Calculated properties

compound & symmetry & system & theory & calculated band gap [eV] \\
\hline
Ba₃HfSb₂O₉ & Cm, no. 8 & ISPIN = 1 & r2SCAN & 2.21 \\
Mg₃In₃N₂ & P-3m1, no. 164 & - & r2SCAN & 0.00 \\
Pd2SnWS4 & I-42m & - & HSE06 & 0.46 \\
PbZn(BO₃)₂ & R-3, no. 148 & - & HSE06 & 3.14 \\
Bi₁₂ThO₂₀ & I23, no. 197 & - & r2SCAN & 2.33 \\
Hg3Se & P4/mmm & - & r2SCAN & 0.00 \\
NaSrSbF₆ & P3, no. 143 & - & G0W0 with spin-orbit coupling & 7.69 \\
C2H & R-3m & - & DD-RSH-CAM & 5.74 \\
Fe2RhPt & I4/mmm & - & r2SCAN & 0.00 \\
BaRh₃B₂ & P6/mmm, no. 191 & - & PBE & 0.00 \\
BaSrHfGeO₆ & Pmmm, no. 47 & - & HSE06 & 5.06 \\
CaAl₂As₂ & P6₃/mmc, no. 194 & - & GW (G0W0 from r2SCAN) & 1.17 \\
Li₃PO₂S₂ & Pca2₁, no. 29 & - & r2SCAN & 4.19 \\
BaSrNF & R3m, no. 160 & - & HSE06 & 2.52 \\
AlAsO4 & I41md & - & PBE & 0.72 \\
FrTaB2O6 & Pmn21 & - & HSE06 & 4.96 \\
Ba2IrH5 & Pmn21 & - & HSE06 & 1.28 \\
sulvanite Cu₃NbTe₄ & - & - & HSE06 & 1.58 \\
HgF₂ (mercuric fluoride) & Pnma, no. 62 & - & HSE06 & 2.68 \\
elpasolite K₂LiScF₆ & Fm-3m, no. 225 & - & HSE06 & 9.48 \\
In(CN₂)F & Pmmm, no. 47 & - & HSE06 & 2.16 \\
Cd₂(BF₄)As & P2₁2₁2₁, no. 19 & - & HSE06 & 2.74 \\
Ba3CaBr8 & P-43m & - & r2SCAN+rVV10 & 4.84 \\
KLiHg₂As₂ & P-3m1, no. 164 & - & HSE06 & 0.00 \\